Simulation summary

We ran HSE06 + SOC on B substituting for Si in atomic layer 2 of the interface between amorphous Ti$_{0.50}$Si$_{0.50}$ and Si (site 4, coordinated by 1 Ti and 4 Si, sample 7) and found that its segregation energy relative to the bulk is -0.26 eV and its change in n-type Schottky barrier height is 0.207 eV.

We ran r²SCAN (VASP, relaxed) on S_Ge in the film at the a-Ni$_{0.50}$Ge$_{0.50}$/Ge interface (sample 3, site 2, neighbors: 2 Ni, 3 Ge) and found that its segregation energy relative to the bulk is -1.84 eV, its change in n-type Schottky barrier height is -0.133 eV and its added volume ΔV from the dopant is -3.85 Å^3.

When P substituting for Si in atomic plane 3 of the interface between amorphous Ti$_{0.50}$(Si,Ge)0.50 and Si$_{0.5}$Ge$_{0.5}$ (site 2, coordinated by 2 Ge and 2 Si, sample 12) is calculated with HSE06 + SOC, the segregation energy relative to the bulk is -0.68 eV and the change in n-type Schottky barrier height is -0.910 eV.

We ran HSE06 + SOC on Ga substituting for Si in atomic plane 2 of the interface between amorphous Ti$_{0.62}$(Si,Ge)0.38 and Si$_{0.5}$Ge$_{0.5}$ (site 1, coordinated by 1 Ge and 3 Si, sample 3) and found that its segregation energy relative to the bulk is -0.51 eV and its change in n-type Schottky barrier height is 0.104 eV.

When Sn substituting for Si in atomic plane 3 of the interface between amorphous Ti$_{0.50}$(Si,Ge)0.50 and Si$_{0.5}$Ge$_{0.5}$ (site 1, coordinated by 1 Ge and 3 Si, sample 13) is calculated with HSE06 + SOC, the segregation energy relative to the bulk is 0.17 eV and the change in n-type Schottky barrier height is 0.061 eV.

We ran r²SCAN (VASP, relaxed) on Sb_Si at the a-Ti$_{0.50}$Si$_{0.50}$/Si contact (plane 5, site 1, 4 Si neighbours, sample 14) and found that its segregation energy relative to the bulk is -0.12 eV, its change in n-type Schottky barrier height is -0.694 eV and its added volume ΔV from the dopant is 9.07 Å^3.

We ran r²SCAN (our DFT code, on VASP's structure, k points: 4) on Se substituting for Ge in plane 5 (site 3, 1 Ge and 3 Si neighbors) at the a-Ti$_{0.33}$(Si,Ge)0.67/Si$_{0.5}$Ge$_{0.5}$ interface, sample 4 and found that its segregation energy relative to the bulk is -0.33 eV and its change in n-type Schottky barrier height is -0.489 eV.

When Ga_Si in the film at the a-Ti$_{0.50}$Si$_{0.50}$/Si interface (sample 15, site 4, neighbors: 6 Ti, 2 Si) is calculated with HSE06 + SOC, the segregation energy relative to the bulk is -1.13 eV and the change in n-type Schottky barrier height is -0.126 eV.

We ran HSE06 + SOC on As for Si in the film (site 4, with 5 Ti, 1 Ge and 2 Si as neighbours) at a contact of amorphous Ti0.62(Si,Ge)0.38 on Si0.5Ge0.5, sample 2 and found that its segregation energy relative to the bulk is -1.70 eV and its change in n-type Schottky barrier height is -0.079 eV.

When P substituting for Si in atomic layer 2 of the interface between amorphous Ti$_{0.50}$Si$_{0.50}$ and Si (site 2, coordinated by 1 Ti and 4 Si, sample 7) is calculated with HSE06 (VASP, unrelaxed, k points: 2), the segregation energy relative to the bulk is -0.64 eV and the change in n-type Schottky barrier height is -0.310 eV.

We ran HSE06 + SOC on As_Si in the film at the a-Ti$_{0.62}$Si$_{0.38}$/Si interface (sample 1, site 9, neighbors: 7 Ti, 1 Si) and found that its segregation energy relative to the bulk is -1.11 eV and its change in n-type Schottky barrier height is -0.08 eV.

We ran r²SCAN (VASP, unrelaxed, k points: 2) on Ga substituting for Si in atomic layer 2 of the interface between amorphous Co$_{0.50}$Si$_{0.50}$ and Si (site 4, coordinated by 2 Co and 3 Si, sample 1) and found that its segregation energy relative to the bulk is -0.62 eV and its change in n-type Schottky barrier height is 0.04 eV.

We ran r²SCAN (our DFT code, unrelaxed, k points: 4) on Al_Si at the a-Ti$_{0.50}$Si$_{0.50}$/Si contact (plane 4, site 4, 4 Si neighbours, sample 9) and found that its segregation energy relative to the bulk is -0.95 eV and its change in n-type Schottky barrier height is 0.576 eV.

We ran HSE06 + SOC on B_Si at film site 1 (coordinated by 4 Ti and 3 Si) of the a-Ti$_{0.50}$(Si,Ge)0.50/Si$_{0.5}$Ge$_{0.5}$ contact (sample 4) and found that its segregation energy relative to the bulk is -0.66 eV and its change in n-type Schottky barrier height is -0.027 eV.

When B substituting for Si in atomic layer 1 of the interface between amorphous Hf$_{0.50}$Si$_{0.50}$ and Si (site 2, coordinated by 3 Hf and 3 Si, sample 3) is calculated with HSE06 + SOC, the segregation energy relative to the bulk is -1.35 eV and the change in n-type Schottky barrier height is -0.004 eV.

We ran r²SCAN (VASP, unrelaxed, cutoff ev: 450, datasets: semicore, spin orbit: False) on an amorphous Ti$_{0.33}$(Si,Ge)0.67 contact to Si$_{0.5}$Ge$_{0.5}$ (sample 2) with one Ge atom in the film (site 1, coordinated to 1 Ti and 4 Ge) replaced by Sb and found that its segregation energy relative to the bulk is -1.19 eV and its change in n-type Schottky barrier height is -0.209 eV.